Crystal & System & Functional & Remark & Result \\
\hline
near-interfacial V_O defect with one H atom added, a-Al$_{2}$O$_{3}$ on a-InGa$_{3}$Zn$_{2}$O$_{8}$ & at a depth of 0.8 Å in amorphous InGa$_{3}$Zn$_{2}$O$_{8}$ from interface 2 & DFT-HSE06 & one site in one model; one charge is only metastable; the glass itself may hold the carrier; the passivant doesn't stay bonded at the defect; includes a wider rearrangement of the stack; this method missed its lab check & ε(+3/+1) − E$_{VBM}$, a-InGa$_{3}$Zn$_{2}$O$_{8}$ 3.27 eV \\
a Ga vacancy with added H near the interface of amorphous HfO2 on amorphous InGa3Zn2O8 & 3.0 Å into the amorphous InGa3Zn2O8 from interface 1 & TASK & one site in one model; one charge is only metastable; the passivant doesn't stay bonded at the defect; the defect moves or rebonds away from this site; includes a wider rearrangement of the stack; its depth differs with its charge; the same calculation in HSE06 missed its lab check & ε(+2/+1) − E$_{VBM}$, a-InGa$_{3}$Zn$_{2}$O$_{8}$ -1.10 eV \\